| Formula | Symmetry | System | Theory | Remark | Result |
|---|---|---|---|---|---|
| HZO (HfZrO4) | Pc | N-Sc pair (N_O–Sc_Hf), polar orthorhombic phase, Hf and Zr in alternate (001) planes, charge +3, spin 1/2, on the O site with 2 Hf and 1 Zr at a mean 2.11 Å, about C1 symmetry, nucleus: Zr with 7 O at 2.09 to 2.31 Å, 3.06 Å from the atom with the most spin | HSE06 | the isotropic part is numerically unsure by about 3 MHz; the isotropic part lacks core polarization | principal ⁹¹Zr hyperfine value (smallest in size) -15.6 MHz; principal ⁹¹Zr hyperfine value (middle in size) -15.7 MHz; principal ⁹¹Zr hyperfine value (largest in size) -25.8 MHz |
| gas-phase dissociative electron attachment e⁻ + Ti(C5Me5)H3 → TiH3 + C5Me5⁻ | - | - | r²SCAN-D4//ωB97X-D3(BJ) | not checked against measurements | thermochemical threshold energy at 0 K 2.76 eV |
| V on Si's site with added H near the interface of nitrided SiO2 on the polar faces of 4H-SiC | - | 3.1 Å into the 4H-SiC from interface 1 (4H-SiC Si face (0001), SiO2 nitrided) | HSE06 | one site in one model | net spin moment (charge state 0) 2 μB; largest Hirshfeld spin of one atom, on V (charge state 0) 1.72 μB |
| reaction Sc(Me-amd)2* + H* → Sc(Me-amd)* + HMe-amd* on Sc/Si-terminated ScSi(010) (axes c < a < b) | - | HMe-amd: N,N'-dimethylacetamidine, Me-amd: N,N'-dimethylacetamidinate | optB88-vdW//rev-vdW-DF2 | this method puts whole depositions too far uphill | reaction energy (each species adsorbed separately) 2.60 eV |
| amorphous Ga-Zn-O with Ga:Zn = 2:1 | - | O atom (bonded to 2 Ga and 2 Zn; 2.20 Å from the defect) at an O vacancy with one H 3.4 Å away (charge +1; as H on metal; the missing O was bonded to 2 Ga and 1 Zn; the metals nearest to the vacant site are Ga at 1.7 Å, Ga at 2.0 Å, Zn at 2.1 Å, Ga at 3.3 Å and Zn at 3.4 Å) | LAK on r²SCAN geometries | such values missed their lab check; a learned potential made the glass | quadrupole coupling C_Q of ¹⁷O 2.50 MHz |
| Mn_Si at the coincidence interface of tetragonal MoSi2(110) with 3C-SiC(111) terminated by Si | - | Γ = 1/0.71 atoms/nm², 4:9 interface supercell, twisted by 0.1°, SiC lattice strained -2% and -2.3% | PBEsol | the same calculation in r2SCAN missed its lab check; an idealized interface, with no sites tried inside the SiC | Rice-Wang change in the work of separation per solute atom (negative if embrittling) (solute on the MoSi2 fracture surface) -0.23 eV |
| solid Fe(C12H13)(C5H5) (C12H13 has SMILES C1=CC(CCc2ccc[cH-]2)=CC1) | - | molecular crystal in P21/c with Z = 4 in the primitive cell, ordered approximant of a disordered structure | r²SCAN-D4//rev-vdW-DF2 | the same calculation in rev-vdW-DF2 missed its lab check on differences between like compounds | static sublimation energy (no vibrations) 113.4 kJ/mol; sublimation enthalpy at 298 K (estimated as the static energy minus 2RT) 108.4 kJ/mol; D4 dispersion part of the static sublimation energy 73.6 kJ/mol |
| hydroxylated (0001) surface of hexagonal La2O3 with 10.0 OH groups per nm² | - | surface O atom (bonded to 5 La; 3.3 Å below the adsorbate-free surface's top heavy atom) beside the adsorbed product of the step O-AlCl2* + H2O → O-AlCl(OH)* + HCl (earlier: AlCl3 monomer binds at O-H and loses Cl as HCl), θ = 0.83 nm⁻² | r²SCAN on r²SCAN+rVV10 geometries | one of several forms of this termination; the surface is metastable, as it has a lower form; the product may have lower forms; a little less sure, as it converged slowly | Bader charge of O (with the core hole, counting its charge) -0.85 e |
| water-induced Si–Si bond scission in the Si(SiH3)F2-SiH3 cluster model of silicon in aqueous solution | - | 1 additional explicit water molecule(s), neat water, direct mechanism without adduct | LC-ωPBE-D3(BJ)/SMD//B3LYP-D4 | this method missed its lab check | Gibbs energy of the reactant complex relative to the separated reactants (25 °C) 20.5 kJ/mol; Gibbs energy of the transition state relative to the separated reactants (Si-O forms, Si-Si breaks and H transfer, 25 °C) 123.3 kJ/mol; Gibbs energy of the product complex relative to the separated reactants (25 °C) -94.1 kJ/mol |
| O3* dissociation to O2* + O* on Cl/Ru(0001) with 5.9 Cl atoms/nm² | - | 1.02 nm² surface supercell | rev-vdW-DF2 | this method missed its lab check on clean surfaces' barriers; an adsorbed state may be short-lived; it may split as it lands; no saddle, as the path falls straight to the products; the top lies below the separated reactants or products | energy of the proposed path's top above the adsorbed reactant -0.07 eV |
| a Ge dangling bond (backed by two O and one Ge) near the interface of GeO2 on Ge(001) (model 2) | - | 1.1 Å into the amorphous GeO2 from interface 1, total charge 0, reaction: Ge• + NH3 → Ge-NH2 + H | r2SCAN | one path at one site in one model; the bonds that change differ from those named; the released atom ends up bonded, not free; a carrier stays in the bands, so the reacting atoms have another charge; not checked against measurements | forward barrier 1.52 eV; reverse barrier 1.05 eV; reaction energy (final less initial state) 0.46 eV |
| 4H-silicon carbide | - | C-F pair (C_Si–F_C), 4H polytype, charge +2, Cs symmetry, atom: the defect's F, with 2 Si as neighbours | r2SCAN | - | single-atom (Einstein) wavenumber (stiffest axis, with all other atoms held) 309 cm-1; single-atom (Einstein) wavenumber (middle axis, with all other atoms held) 261 cm-1; single-atom (Einstein) wavenumber (softest axis, with all other atoms held) 226 cm-1 |